DFT results

[r2SCAN meta-GGA] Au5 Sr1 Y4 (P4/mmm): ρ × λ (worst axis) = 30.4 ×10⁻¹⁶ Ω m²
[r2SCAN meta-GGA] Ga2 Ni4 Sc3 (C2/m): CIE 1976 lightness = 77, CIELAB a* (+ red, − green) = -2, CIELAB yellow-blue coordinate b* = 4, CIELAB chroma C* = 4
[r2SCAN meta-GGA] CrPd (Pnma): mean Bader atomic volume of chromium = 11.6 Å3, mean Bader atomic volume of palladium = 18.0 Å3
[r2SCAN+rVV10] Pt2GeBi3 (Pm): imaginary part of the interband dielectric function at 0.5 eV = 37, imaginary part of the interband dielectric function at 0.75 eV = 32, imaginary part of the interband dielectric function at 1 eV = 32, imaginary part of the interband dielectric function at 1.25 eV = 36, imaginary part of the interband dielectric function at 1.5 eV = 34, imaginary part of the interband dielectric function at 2 eV = 30
[r2SCAN meta-GGA] Mg7Rh3 (C2/m): elastic constant C46 = -6.1 GPa
[r2SCAN meta-GGA] In3 Ni1 Pt12 (P4/mmm): Ni 3d PDOS at E_F (states/eV/Ni atom) = 0.88, Pt 5d PDOS at E_F (states/eV/Pt atom) = 0.89, In 5s PDOS at E_F (states/eV/In atom) = 0.12, In 5p PDOS at E_F (states/eV/In atom) = 0.092
[r2SCAN meta-GGA] Nb15W (Cmmm): real permittivity ε′ at 633 nm = -2.2, dielectric loss factor ε″ at 633 nm wavelength = 20
[r2SCAN+rVV10] C13H11CdCl2NO5 (P21): d_NN(H–O) = 0.98 Å, d_NN(N–H) = 1.03 Å, d_NN(H–C) = 1.08 Å, d_NN(C–O) = 1.22 Å, C–C nearest-neighbor distance = 1.37 Å, d_NN(H–Cl) = 2.24 Å
[r2SCAN meta-GGA] Ga2 In6 Mg3 (I4/mmm): In 5s PDOS at E_F (states/eV/In atom) = 0.080, In 5p PDOS at E_F (states/eV/In atom) = 0.29, Ga 4s PDOS at E_F (states/eV/Ga atom) = 0.053, Ga 4p PDOS at E_F (states/eV/Ga atom) = 0.36
[r2SCAN+U] Cu2 Fe1 O4 Sc1 (P-3m1): electron DOS effective mass = 20 m₀, effective density of states in the conduction band at 300 K = 2.2e+21 cm⁻³, CB1–CB2 separation within the CBM spin channel = 0.00 eV, hole effective mass = 3.9 m₀, density-of-states mass m_d* for holes = 8.2 m₀, effective valence band density of states (300 K) = 5.9e+20 cm⁻³
[r2SCAN meta-GGA] Cu3 Hf1 Zr1 (Cmcm): ρ × λ (worst axis) = 33.4 ×10⁻¹⁶ Ω m², transport spin polarisation = -4 %
[r2SCAN meta-GGA] Ga1 La5 Rh2 (I4/mcm): ħω_p = 2.36 eV, RMS Fermi velocity = 2.53 ×10⁵ m/s, interconnect figure of merit ρλ = 24.9 ×10⁻¹⁶ Ω m², minimum unscreened plasma frequency = 2.11 eV, maximum plasma frequency = 2.48 eV, resistivity × MFP along the best axis = 23.1 ×10⁻¹⁶ Ω m²